Computed values

[PBEsol] MnCd6 in Cmcm: net magnetization = 0.46 Bohr magnetons per atom
[r2SCAN+SOC] ordered Hf0.75Ti0.25P(11-20) surface in P3m1, film thickness 3.6 Å (remark: doubtful: it includes the strain energy of another functional's geometry): specific surface energy = 1.33 J/m²
[PBEsol] zircon-type HoAsO4: calculated energy band gap = 0.00 eV
[r2SCAN] ordered Sn0.6Ge0.4 in F222, Sb_Sn (site 2 of 3), 1/18 substitution: energy of substitution = 0.52 eV
[LDA] CaIrAu in Imma: N(E) within ~0.4 eV of E_F = 0.662 states/eV per atom
[r2SCAN] ordered Cd0.875Zn0.125Se in Cm: a-axis lattice constant = 29.06 Å, b-axis length = 4.289 Å, unit cell dimension c = 7.449 Å
[PBEsol] Co2AlGe2(0001) surface in P-3m1, film thickness 4.7 Å: specific surface energy = 1.16 J/m²
[HSE06] SrWO4 in C2/c, Lu_Sr, 1/4 substitution: calculated largest eigenvalue gap in the neighborhood of the Fermi level = 3.874 eV, calculated highest occupied to lowest unoccupied eigenvalue gap = 1.009 eV, cell spin magnetic moment = 1 μ_B, largest local magnetic moment (spin contribution) = 0.684 μ_B